Calculations on the (311) surface of AgGa5O8 (space group F-43m) with r²SCAN yield a surface energy of 0.82 J m⁻².